Simulation summary

When a 2D form of SnPbSe2 (R3m, no. 160) (3-layer-thick film) is calculated with HISS, the computed Eg is 0.00 eV. We ran DFT-HSE06 on Mg4ScZn5 (P4/mmm) (remark: doubtful) and found that its D(E) averaged from about 0.4 eV below to about 0.4 eV above EF is 0.319 states/eV per atom.